DFT results

Q: What does r2SCAN give for the (001) surface of SrCoGa4 (Pmma) (ending in Sr over 2 Ga)?
A: The change in distance of the outermost Sr atoms from the slab midplane on relaxation is -0.10 Å.

Task: estimate the r2SCAN result for the (001) surface of MgAl2O4 (Cmcm) (ending in half a plane of O over Al).
Answer: unoccupied surface-state depth (E<sub>c</sub> − E<sub>ss</sub>) 1.31 eV and tensile surface stress τ averaged over in-plane directions -2.3 N/m

Q: What does HSE06 give for Cd vacancy in CdZn4O5 (I-4m2) (remark: further charges may be stable)?
A: The transition level (+2/0) above E<sub>v</sub> is 0.51 eV, the transition level (+2/0) below E<sub>c</sub> is 1.38 eV, the acceptor level (0/-1) above E<sub>v</sub> is 1.01 eV, the acceptor level (0/-1) below E<sub>c</sub> is 0.87 eV, the double acceptor level (-1/-2) above E<sub>v</sub> is 1.03 eV and the double acceptor level (-1/-2) below E<sub>c</sub> is 0.85 eV.

Q: What does HSE06 give for a hydrogen vacancy defect (Vac<sub>H</sub>) in C<sub>16</sub>H<sub>17</sub>N<sub>3</sub>O<sub>4</sub> (P-1) (Wyck. 2i, x/a = 0.19, y/b = 0.44, z/c = 0.7) (remark: further charges may be stable)?
A: The acceptor level (0/-1) above E<sub>v</sub> is 1.76 eV and the acceptor level (0/-1) below E<sub>c</sub> is 0.83 eV.

Task: estimate the HSE06 result for a pair made of a phosphorus-on-carbon substitution and a vanadium-on-silicon substitution in 4H-silicon carbide (remark: shallow levels aren't counted).
Answer: highest stable q 2 e and lower limit of the stable charge-state range 0 e

Task: estimate the HSE06 result for a randomly mixed alloy of AlSb<sub>1−x</sub>P<sub>x</sub> (x = 0.509) (F-43m).
Answer: computed E<sub>g</sub> 1.67 eV

Task: estimate the r²SCAN with HSE06 band edges result for the oxygen self-interstitial (O<sub>i</sub>) in magnesium oxide (remark: further charges may be stable).
Answer: N<sub>unpaired</sub> (q = +1) 1, N<sub>unpaired</sub> (q = 0) 0.00 and N<sub>unpaired</sub> (q = -2) 0.00

Task: estimate the r²SCAN+rVV10 with HSE06 band edges result for a fluorine-on-selenium substitution (F<sub>Se</sub>) in rocksalt lead selenide (under the most favorable growth conditions for the defect) (remark: further charges may be stable).
Answer: charge-state +1 formation energy (E<sub>F</sub> at the VB maximum) 0.29 eV and charge-state 0 formation energy (E<sub>F</sub> at the VB maximum) 1.01 eV